Computed values

Within MS0, a (110) film of ScPtAgIn (about 12 Å thick) (remark: doubtful) is found to have a near-Fermi-level density of states (DOS, window half-width ≈ 0.2 eV) of 0.444 states/eV per atom.